Calculated properties

1. La3WO6Cl3 (P63/m), N replacing O: the study of a defect (r²SCAN, against HSE06's band edges) photon energy at the acceptor emission maximum 1.45 eV, classical energy barrier to non-radiative capture at the defect 0.41 eV
2. Zn4GaAl5S12 (P1): derived from HSE06, and from the study of self-trapping (r²SCAN, with the carrier's self-interaction removed), with any spin-orbit correction calculated band gap (including any spin-orbit correction) minus the self-trapped hole level depth 1.70 eV